Calculated properties

LiHfPtAl (F4̄3m) was studied in LDA, where its cell volume per atom equals 14.8 Å3/atom.

Ge₂TiF₈ (C2/m) was studied in rVV10, where its cell volume per atom equals 14.6 Å3/atom.

Within PET-OMat-S (machine-learned potential), Hf2Si3Ge5 (R3m) is found to have a cell volume per atom of 24.4 Å3/atom.

AgCuGa (P-6m2) was studied in r2SCAN+D3(BJ), where its cell volume per atom equals 14.5 Å3/atom.